DFT results

When an O atom (of a hydroxyl; neighbours Ga at 2.03 Å (which has 5 O), In at 2.08 Å (4 O); H at 0.981 Å; 0.98 Å from the defect) at interstitial H (charge +1; as a hydroxyl; nearest metals Ga at 2.4 Å, In at 2.7 Å, Ga at 2.8 Å, Zn at 2.9 Å and In at 3.5 Å) in low-density non-crystalline InGaZnO4 (mass density 5.53 g/cm³) (broadening width 1 eV, energies corrected to reproduce the experimental peak in ZnO) is calculated with r2SCAN with half a core hole (remark: such values missed their lab check; a learned potential made the glass), the onset of the O K-edge absorption (where the cross-section reaches 0.25 Mb) is 532.45 eV, the centroid of the O K-edge absorption (over 528 to 548 eV) is 539.86 eV, the peak energy of the O K-edge absorption (1st of 3 peaks) is 536.9 eV, the peak energy of the O K-edge absorption (2nd of 3 peaks) is 539.1 eV and the peak energy of the O K-edge absorption (3rd of 3 peaks) is 546.1 eV.